Calculated properties

Compound  Symmetry  Theory  Heat of formation [eV atom⁻¹]
Ge7F16  Cc, monoclinic  r2SCAN+rVV10  -2.3
RbLi2SbI6  R-3, rhombohedral  r2SCAN+rVV10  -1.0
Pd3Ag  Cmmm, orthorhombic  r²SCAN  0.0
RbMg(NH)(NH2)  Pnma, orthorhombic  r2SCAN+rVV10  -0.6
NdPdScSe3  P21/m  r²SCAN  -1.7
BaSrSi4  C222_1, orthorhombic  r²SCAN  -0.4
Sr3PdP4  Immm, orthorhombic  r²SCAN  -1.1
Ca2Au6Ge  P-3m1  r²SCAN  -0.5
La4Mg3Co2  P2/m, monoclinic  r²SCAN  -0.1
NiMnO(BO3)  Pc, monoclinic  r2SCAN+U  -2.0
Mg2Pd5InSi2  P4/mbm, tetragonal  r²SCAN  -0.6
C14H26Cl8Cu2N4O2  P-1, triclinic  r2SCAN+rVV10  -0.4